Simulation summary

## SrNiPdSi2 (strontium nickel palladium silicide) in I-4m2, #119
DFT (r2SCAN) results
shear modulus of elasticity: 50.8 GPa
E: 129 GPa
Poisson coefficient: 0.27
volumetric mass density: 5.84 g/cm³
bulk modulus of elasticity: 90.9 GPa
universal anisotropy index A^U: 0.40

## MnRh3S4 (manganese rhodium sulfide) in P-43m, #215
DFT (r2SCAN) results
EFG Vzz (S): -6.68 ×10²¹ V/m²
quadrupole asymmetry parameter for sulfur: 0.09
magnitude of CQ(S): 11.2 MHz
highest-frequency S NQR line: 5.61 MHz

## MgAl2TeSe3 in P1, #1
r2SCAN+rVV10 results
number of 3p electrons per aluminum atom in filled states: 1.7
number of 5s electrons per tellurium atom in filled states: 1.7
occupied Te 5s band center relative to the valence band maximum: -10.30 eV
number of 5p electrons per tellurium atom in filled states: 4.6
occupied Te 5p band center relative to the valence band maximum: -1.57 eV
number of 4p electrons per selenium atom in filled states: 4.8

## SrPdAsO6 in P312
DFT (r2SCAN) results
elastic stiffness C11: 228 GPa
elastic stiffness C12: 118 GPa
elastic stiffness C13: 64.2 GPa
elastic stiffness C33: 130 GPa
elastic stiffness C44: 43.7 GPa
elastic stiffness C15: -20.0 GPa

## ScB4 in P4/mbm
DFT (r2SCAN) results
ratio of absorption cross-section to particle volume for a small sphere suspended in water at wavelengths of 400 to 700 nm: 18 μm²/μm³
ratio of absorption cross-section to particle volume for a small sphere suspended in water at wavelengths of 700 to 1350 nm: 9.5 μm²/μm³

## Cs2USBr5 in I4mm, #107
r2SCAN+U results
U-projected spin moment magnitude from a calculation with spin-orbit coupling: 1.09 μB

## NaFe2(SO3)2(OH)·H2O in P-1, #2
r2SCAN+U+rVV10 results
shear modulus of elasticity: 21.2 GPa
E: 55.6 GPa
Poisson coefficient: 0.31
volumetric mass density: 3.06 g/cm³
bulk modulus of elasticity: 43.3 GPa
universal anisotropy index A^U: 1.3

## CdRh2O4 (cadmium rhodium oxide) in Fd-3m, #227
r2SCAN shifted to the HSE06 gap results
lowest photon energy with direct absorption coefficient α_dir ≥ 10 μm⁻¹: 3.00 eV
direct absorption coefficient at 589 nm: 0.00 per μm
theoretical maximum power conversion efficiency of a 0.5 μm thick solar cell from direct absorption: 5.9 %

## LiTl2ZnCl5 (lithium thallium zinc chloride) in Cmc21, #36
r2SCAN+rVV10 results
average net Bader charge per Li atom: 0.91 e
average net Bader charge per Tl atom: 0.74 e
average net Bader charge per Zn atom: 1.17 e
average net Bader charge per Cl atom: -0.71 e

## Zr2ZnB2 in Cmmm
DFT (r2SCAN) results
imaginary part of the interband dielectric function at 0.5 eV: 22
imaginary part of the interband dielectric function at 0.75 eV: 20
imaginary part of the interband dielectric function at 1 eV: 20
imaginary part of the interband dielectric function at 1.25 eV: 21
imaginary part of the interband dielectric function at 1.5 eV: 19
imaginary part of the interband dielectric function at 2 eV: 18

## Sr3GeAs4 in Pnma, #62
r2SCAN+rVV10 results
me*[010]: 0.15 m₀
electron effective mass along a: 4.2 m₀
c-axis electron effective mass: 4.2 m₀

## La4Rh2I in R-3m
r2SCAN+rVV10 results
La 5d partial density of states at the Fermi level per eV per La atom: 1.02
La 4f partial density of states at the Fermi level per eV per La atom: 0.10
Rh 4d partial density of states at the Fermi level per eV per Rh atom: 0.094
I 5p partial density of states at the Fermi level per eV per I atom: 0.050